Within r2SCAN, LuNi [Pm-3m] is found to have a G-modulus of 49 GPa and a Young modulus of 127 GPa.

ScHf2N2S2 [R-3m] was studied in r2SCAN, where its G-modulus equals 66 GPa and its Young modulus equals 171 GPa.

UHf3C4 [P4/nmm] was studied in PBEsol, where its G-modulus equals 121 GPa and its Young modulus equals 308 GPa.

Within r2SCAN, Na2BiNbO6 [P2_1/c] is found to have a G-modulus of 86 GPa and a Young modulus of 209 GPa.

BeNiAl3BO8 [Pmc2_1] was studied in r2SCAN+U, where its G-modulus equals 142 GPa and its Young modulus equals 351 GPa.

Within r2SCAN, PbSnO3 [R-3] is found to have a G-modulus of 21 GPa and a Young modulus of 53 GPa.

Within r2SCAN, Ba6V12O35(O2) [P1] is found to have a G-modulus of 25 GPa and a Young modulus of 64 GPa.

Lu6Nb2C7 [Fm-3m] was studied in r2SCAN, where its G-modulus equals 125 GPa and its Young modulus equals 299 GPa.